Calculated properties

When Bi replacing W in 2H-S2W [No. 194] is calculated with DD-RSH-CAM (remark: a charge may not be stable; this method missed its lab check), the lowest thermodynamically stable charge state is -2 e.